First-principles data

When Tl5Cl2Br3 (C2/m) is calculated with r²SCAN, the mean nearest-neighbour (NN) distance of thallium for a coordination number of 6 is 3.292 angstrom.